Simulation summary

r2SCAN+U run on NbV3O8 (P2/m) finished: bulk modulus B = 217 GPa
r2SCAN+rVV10 run on CuInSiTe4 (I-4) finished: bulk modulus B = 34 GPa
GGA-PBEsol run on Ir4SrB4 (#86) finished: bulk modulus B = 235 GPa
r²SCAN run on SrLa3MgAlO8 (Amm2) finished: bulk modulus B = 154 GPa